DFT results

Task: estimate the r2SCAN+rVV10 result for sodium zirconate in C2/c, No. 15.
Answer: E_form -2.85 eV per atom

Task: estimate the r2SCAN+rVV10 result for F5O4P2Sn in I4/m, No. 87.
Answer: E_form -2.47 eV per atom

Task: estimate the DFT (PBEsol) result for Cu3AlSn in P-6m2.
Answer: E_form -0.10 eV per atom

Q: What does DFT (r2SCAN) give for sodium bismuth fluoride in P3, No. 143?
A: The E_form is -2.76 eV per atom.